Calculated properties

Calculations on non-crystalline 59GeO2-41SiO2 (mol%) with r2SCAN with HSE06's shift (remark: a learned potential made the glass) yield a computed Tauc-plot optical bandgap of 5.26 eV and a refractive index at a wavelength of 633 nm of 1.553.
With r2SCAN, we obtain for non-crystalline 44.9In2O3-43.5ZnO-11.6GeO2 (mol%) (remark: a learned potential made the glass) a DC dielectric constant of 14.7.
Calculations on non-crystalline 59.8SiO2-12.8B2O3-9.1Na2O-18.3TiO2 (mol%) with r2SCAN (remark: a learned potential made the glass) yield a DC dielectric constant of 6.06.
Calculations on non-crystalline Si40N39B14O7 (2.405 g/cc) with r2SCAN+rVV10 (remark: a learned potential made the glass) yield a Young's modulus of elasticity of 159 GPa, a bond length (mean) of 1.804 Å, a per-atom formation energy of -0.901 eV per atom and a P of -4.5 GPa.
Calculations on non-crystalline As27Ge18Si13Se42 with a learned potential yield a specific mass of 4.061 g cm⁻³, an atomic density (N) of 34.88 atoms/nm³ and a ⟨CN⟩ of 2.886.
With r2SCAN with HSE06's shift, we obtain for non-crystalline 52.2B2O3-21.7Li2O-26.1SiO2 (mol%) (remark: a learned potential made the glass) a computed Tauc-plot optical bandgap of 7.51 eV and a refractive index at a wavelength of 633 nm of 1.512.
Calculations on non-crystalline La0.61Al0.39O1.186N0.209 with r2SCAN+rVV10 (remark: a learned potential made the glass) yield a gravimetric density of 5.331 g cm⁻³, a Young's modulus of elasticity of 93.5 GPa, a mean cation coordination number of 5.52, a bond length (mean) of 2.290 Å and a per-atom formation energy of -3.20 eV per atom.
Calculations on non-crystalline 76.6TiO2-14.3Nb2O5-9.1SiO2 (mol%) with r2SCAN+rVV10 (remark: a learned potential made the glass) yield a gravimetric density of 3.972 g cm⁻³, a Young's modulus of elasticity of 98.7 GPa, a mean cation coordination number of 5.52, a bond length (mean) of 1.933 Å and a per-atom formation energy of -3.12 eV per atom.
With r2SCAN, we obtain for amorphous Zn77Ga23 oxide (remark: a learned potential made the glass) a DC dielectric constant of 11.6.
With r2SCAN+rVV10, we obtain for non-crystalline 39.9Al2O3-60.1SiO2 (mol%) (remark: a learned potential made the glass) a gravimetric density of 2.696 g cm⁻³, a Young's modulus of elasticity of 102 GPa, a mean cation coordination number of 4.21, a bond length (mean) of 1.723 Å and a per-atom formation energy of -3.07 eV per atom.
Calculations on amorphous Hf65Ti19La16 oxide with r2SCAN with HSE06's shift (remark: a learned potential made the glass) yield a computed Tauc-plot optical bandgap of 4.40 eV and a refractive index at a wavelength of 633 nm of 2.114.
Calculations on amorphous Sn15Se85 with r2SCAN with HSE06's shift (remark: a learned potential made the glass; this method failed a lab check: Tauc gap, between like materials) yield a computed Tauc-plot optical bandgap of 1.41 eV.